| Compound | Symmetry | Method | Remark | ΔH_mix relative to Ru₂CuAl₃ (P4/mmm) and Pt₂CuAl₃ (P4/mmm) [meV atom⁻¹] |
|---|---|---|---|---|
| Ru3PtCu2Al6 | I4mm | PBEsol | doubtful: the cell and its end members may not have kept one structure | -23.39 |